First-principles data

In₄AlGa₂P₇ (Imm2) / DFT (PBEsol) / electron band mass 0.09 m_0
CsRbLi2Zn2O4 (C222) / rMS-RPBEl / electron band mass 0.34 m_0
PbSrCl₄ (P4/mmm) / optB88-vdW / electron band mass 0.44 m_0
GaIn₃Zn₂O₈ (R3̄m) / DFT (PBEsol) / electron band mass 0.19 m_0
gallium niobate (GaNbO₄) (I4̄) / r2SCAN meta-GGA (remark: doubtful) / electron band mass 0.81 m_0
ZnC₄H₄SeS₃ (P1) / r2SCAN meta-GGA (remark: doubtful) / electron band mass 1.93 m_0
SnInTlZnP₄ (I4̄) / r²SCAN+rVV10 / electron band mass 0.06 m_0
PtZrHfS₆ (P3m1) / HSE06+D3(BJ) / electron band mass 0.59 m_0
In3Al2AsSb4 (R3m) / HSE06 hybrid DFT / electron band mass 0.05 m_0
Sn₃Ge₃Se₃STe₂ (Cm) / r2SCAN meta-GGA (remark: doubtful) / electron band mass 0.16 m_0
ZnHgCd₂S₄ (P3m1) / LMBJ / electron band mass 0.24 m_0
HfSr₂S₄ (Pbam) / DFT (PBEsol) / electron band mass 0.52 m_0